Computed values

According to Boltzmann equation in r²SCAN, Zr$_{3}$Al$_{3}$N in Fd-3m (remark: without scattering by electrons; metallic, and in good metals electrons carry most of the heat; the lattice part leaves out scattering by electrons, so may be too high) has a lattice thermal conductivity anisotropy ratio κ$_{max}$/κ$_{min}$ at 300 K (BTE, r2SCAN) of 1.00, a κ$_{lat}$ along the lowest-conductivity axis (T = 300 K, BTE, r²SCAN) of 9.55 W m-1 K-1 and a direction-averaged lattice contribution to the thermal conductivity at 300 K from Boltzmann transport theory at the r2SCAN level of 9.55 W m-1 K-1.
At the Boltzmann equation in r²SCAN level, Ga$_{8}$BiAs$_{7}$ in F-43m shows a lattice thermal conductivity anisotropy ratio κ$_{max}$/κ$_{min}$ at 300 K (BTE, r2SCAN) of 1.00, a κ$_{lat}$ along the lowest-conductivity axis (T = 300 K, BTE, r²SCAN) of 18.49 W m-1 K-1, an average relative linewidth ⟨Γ/ω⟩ at 300 K from the r2SCAN phonon Boltzmann equation of 0.50 % and a r²SCAN-calculated mean κ$_{ph}$ at 300 K of 18.5 W m-1 K-1.